DFT results

formula	system	functional	remark	result
reaction MoCpN(CO)* → MoCp(CO)* + N* on Mo(110)	-	r2SCAN+rVV10//rev-vdW-DF2	this method puts whole depositions too far uphill; close to its periodic image, so may depend on the cell's size	ΔE_rxn (species adsorbed separately) 0.48 eV
the reaction RhCl(CO)2* + AlCl3* → AlCl4* + Rh(CO)2* on Al/Rh-terminated RhAl(110)	-	optB88-vdW//rev-vdW-DF2	this method puts whole depositions too far uphill	ΔE_rxn (species adsorbed separately) -0.40 eV
(CH₃)₂NNH₂(ads) → CH₃N(CH₂)NH₂(ads) + H(ads) on the W(110) surface	-	optB88-vdW//rev-vdW-DF2	not checked against measurements	ΔE_rxn (species adsorbed separately) -0.75 eV
the reaction CH3CH(CH3)CH2C(CH3)CH3* → CH3CH(CH3)CHC(CH3)CH3* + H* on Ru(10-11)	-	rev-vdW-DF2	not checked against measurements	ΔE_rxn (species adsorbed separately) -0.65 eV
clean Cu(111) surface	reaction OctPO3H2 → C8H18O3P* + H* (by O-H scission; OctPO3H2 = octylphosphonic acid), 1.48 nm² of surface per supercell	RPBE//r2SCAN+rVV10	not checked against measurements	annealed-surface reaction energy, separated reactants to adsorbed products 0.72 eV
the reaction SiCl3OH* → SiCl3* + OH* on Si-terminated Mo3Si(110)	-	RPBE//rev-vdW-DF2	not checked against measurements	ΔE_rxn (species adsorbed separately) -0.51 eV
surface reaction of acac ligands with adsorbed HCOOH to adsorbed Hacac and HCOO on Ni(111)	Hacac: acetylacetone (enol), acac: acetylacetonate	rev-vdW-DF2	not checked against measurements	ΔE_rxn (species adsorbed separately) -0.25 eV
reaction of adsorbed Ti(CH₃)Cl₃ with adsorbed AlH₃ to give adsorbed Ti(CH₃)Cl₂ and adsorbed AlH₃Cl on Al-terminated γ-TiAl(110)	-	r2SCAN+rVV10//rev-vdW-DF2	this method puts whole depositions too far uphill; a bond is so stretched that an adsorbate may be little more than its pieces; the energy of spin polarization is rev-vdW-DF2's; the slab's lower magnetic state isn't used	ΔE_rxn (species adsorbed separately) -0.12 eV
otherwise H-covered Si(001)-2×1	reaction SiH2CH3* → SiH* + CH4(g) (elimination from an adsorbed fragment; the group's CH3 leaves with one of its own H atoms) at the two atoms of one dimer (Ge-SiH2CH3 and Ge-H), 2.36 nm² cell	HSE06-D3(BJ)//r2SCAN+rVV10	not checked against measurements	reaction energy with products at infinite separation 1.73 eV; energy of reaction to the adsorbed products (desorption not included) 1.58 eV; ΔE_des of the gaseous product 0.15 eV
Ir(CH₂CHCH₂)₂* → Ir(CH₂CHCH₂)* + CH₂CHCH₂* on Ir(111)	-	optB88-vdW//rev-vdW-DF2	this method puts whole depositions too far uphill	ΔE_rxn (species adsorbed separately) -0.16 eV
amorphous In2O3	reaction In-O + HF → In-F + H-O of one molecule with one In-O bond, at one 2.08 Å bond picked for a low transition state, with the attacked In bonded to 5 O, and the leaving O to 3 In at angles of 118° and 119° to the bond	rev-vdW-DF2 on r2SCAN+rVV10 geometries	the same calculation in r2SCAN+rVV10 missed its lab check on reaction energies; a learned potential made the glass; other bonds change too; the search is unsure in glasses with a metal; the molecule falls apart with no barrier; the attacked bond doesn't fully break; the energy may include a settling of the glass	ΔE_rxn (vs. free molecule + empty glass, negative = favourable) -0.74 eV
otherwise uncovered germanium (001) surface with 2×1 periodicity	reaction H* + H* → H2(g) (recombinative desorption) at the two atoms of one dimer (Ge-H and Sn-H), slab model with a 2.56 nm² lateral cell	HSE06-D3(BJ)//r2SCAN+rVV10	not checked against measurements; the surface rearranged as it relaxed	reaction energy with products at infinite separation 0.84 eV; energy of reaction to the adsorbed products (desorption not included) 0.74 eV; ΔE_des of the gaseous product 0.10 eV
Si(100)(2×1) with two Cl atoms per dimer (one on each Si)	etch step (*Si)2(*SiCl)Si• + CCl4(g) → (*Si)2(*SiCl)SiCl + CCl3(g) (the dangling bond taking Cl from CCl4), simulation box with 1.18 nm² in-plane area	r2SCAN+rVV10	not checked against measurements	ΔE_rxn with reactants and products at infinite separation -1.40 eV; reaction energy ΔEr (free reactants to adsorbed products, desorption excluded) -1.65 eV; E_des of the gaseous product 0.25 eV
AlH₂I* → AlHI* + H* on Al/Sc-terminated Al₃Sc(111)	-	r2SCAN+rVV10//rev-vdW-DF2	this method puts whole depositions too far uphill	ΔE_rxn (species adsorbed separately) -0.45 eV
reaction Ni(CH3CH(CH3)NC(CH2)NCH(CH3)CH3)(iPr-amd)* → Ni(iPr-amd)* + CH3CH(CH3)NC(CH2)NCH(CH3)CH3* on Ni/Si-terminated NiSi(111)	iPr-amd: N,N'-diisopropylacetamidinate	RPBE//rev-vdW-DF2	this method puts whole depositions too far uphill	ΔE_rxn (species adsorbed separately) -2.01 eV
amorphous TiO₂ surface with an OH density of 4.1 nm⁻²	reaction O-H* + Ru(tmm)(CO)3 → O-Ru(CO)3(tmm·H)* (Ru(tmm)(CO)3 = tricarbonyl(trimethylenemethane)ruthenium) at a full inhibitor layer of bis(dimethylamino)dimethylsilane (bound by SiMe2(NMe2)2 + H* → SiC4H12N* + C2H7N; 2.0 per nm²), 1.46 nm² of surface per supercell	optB88-vdW//r2SCAN+rVV10	not checked against measurements; one patch of a glass that a learned potential made	energy of the adsorbed products relative to the separated reactants -0.50 eV
amorphous SiO₂ surface with an OH density of 4.1 nm⁻²	reaction O-H* + Ru(tmm)(CO)3 → O-Ru(CO)3(tmm·H)* (Ru(tmm)(CO)3 = tricarbonyl(trimethylenemethane)ruthenium) at a full inhibitor layer of pivalic acid (bound by tBuCOOH + OH* → C5H9O2* + H2O; 2.8 per nm²), less one molecule per cell,, 1.45 nm² of surface per supercell	r2SCAN+rVV10	not checked against measurements; one patch of a glass that a learned potential made; the slab has a lower form	energy of the adsorbed products relative to the separated reactants -0.49 eV
reaction cyclo[CH2CH2CH2CH2CH]* → cyclo[CH2CH2CH2CHCH]* + H* on Si-terminated HfSi(210) (axes b < c < a)	-	rev-vdW-DF2	not checked against measurements	ΔE_rxn (species adsorbed separately) 0.03 eV
CH₃NCH* → CH₃N* + CH* on Al-terminated θ-CuAl₂(001)	-	rev-vdW-DF2	not checked against measurements	ΔE_rxn (species adsorbed separately) -1.17 eV
the reaction BN* → B* + N* on Si-terminated NbSi2(10-12)	-	rev-vdW-DF2	not checked against measurements; the surface itself rearranges	ΔE_rxn (species adsorbed separately) -0.08 eV
amorphous Al₂O₃ surface with an OH density of 7.2 nm⁻²	reaction [C2H5O]* + MoCl5 → Cl* + [C2H5O]MoCl4 at a full inhibitor layer of ethanol (bound by EtOH + OH* → C2H5O* + H2O; 5.4 per nm²), 1.11 nm² of surface per supercell	rev-vdW-DF2//r2SCAN+rVV10	not checked against measurements; one patch of a glass that a learned potential made; the slab has a lower form	reaction energy between isolated reactants and isolated products -0.41 eV
CCH₂CHC(ads) → CCHCHC(ads) + H(ads) on the Rh(211) surface	-	RPBE//rev-vdW-DF2	not checked against measurements	ΔE_rxn (species adsorbed separately) -0.19 eV
dissociation of Al(N(CH₃)₂)I2* into Al(N(CH₃)₂)I* and I* on Al-terminated Al₃Ti(110)	-	rev-vdW-DF2	this method puts whole depositions too far uphill	ΔE_rxn (species adsorbed separately) 0.03 eV
hydrogen transfer from cyclo[CH₂CH₂CH₂CHCH]* to the Sc/Si-terminated ScSi(010) surface (forming cyclo[CH₂CH₂CHCHCH]* + H*, axes c < a < b)	-	optB88-vdW//rev-vdW-DF2	not checked against measurements; the program warned about an electronic state	ΔE_rxn (species adsorbed separately) -0.28 eV
organosilica glass (SiCOH) with equimolar CH3 and Si (model composition Si₂₂C₂₂O₃₃H₆₆)	reaction Si-O + H2O → Si-OH + H-O of one molecule with one Si-O bond, attack at Si bearing 3 O and 1 C, leaving O 2-fold coordinated by Si with a 128° bond angle, one 1.65 Å bond chosen for low TS and product energies	PBE0-D3(BJ) on r2SCAN+rVV10 geometries	the same calculation in r2SCAN+rVV10 missed its lab check on reaction energies; the glass is a bond-switching model	ΔE_rxn (vs. free molecule + empty glass, negative = favourable) -0.53 eV
SiHF₃_ad → SiF₃_ad + H_ad on PtSi (011) (Si-terminated, axes b < a < c)	-	rev-vdW-DF2	not checked against measurements	ΔE_rxn (species adsorbed separately) -1.18 eV
dissociation of adsorbed Mo(NH₃)Br₂ into adsorbed Mo(NH₃)Br and Br on Mo/N-terminated β-Mo₂N(001)	-	optB88-vdW//rev-vdW-DF2	this method puts whole depositions too far uphill	ΔE_rxn (species adsorbed separately) 0.18 eV
reaction Ni(tmeda)Cl2* + Al(N(CH3)2)2* → Ni(tmeda)Cl* + Al(N(CH3)2)2Cl* on Al/Ni-terminated NiAl(110)	tmeda: tetramethylethylenediamine	RPBE//rev-vdW-DF2	this method puts whole depositions too far uphill	ΔE_rxn (species adsorbed separately) -1.33 eV
SiH₃ transfer from adsorbed cyclo[CH(SiH₃)CHCHCHCH] to the Si-terminated IrSi(011) surface (indexed with b < a < c) to leave adsorbed Cp	-	rev-vdW-DF2	not checked against measurements	ΔE_rxn (species adsorbed separately) -0.83 eV
TaI* + H* → Ta* + HI* on the aluminum-terminated (110) surface of Al₃Ta	-	rev-vdW-DF2	this method puts whole depositions too far uphill	ΔE_rxn (species adsorbed separately) 2.05 eV
the reaction CH3NH2* → CH3* + NH2* on Al/Ir-terminated IrAl(110)	-	rev-vdW-DF2	not checked against measurements	ΔE_rxn (species adsorbed separately) -0.01 eV
monoclinic HfO₂(1̄11) with hydroxyl coverages of 2.3 OH/nm² (terminal) and 2.3 OH/nm² (bridging)	reaction O-Hf(NEtMe)3* + OH → O-Hf(NEtMe)2(OH)* + NEtMe (ligand's substitution by a radical; following O-H* + Hf(NEtMe)4 → O-Hf(NEtMe)3* + HNEtMe; the grafted Hf is bonded to two O of the surface), slab model with a 1.31 nm² lateral cell	rev-vdW-DF2//r2SCAN+rVV10	not checked against measurements	energy of the separated products relative to the separated reactants -2.04 eV; energy change from the separated reactants to the separated products, at the energetically preferred site found -2.11 eV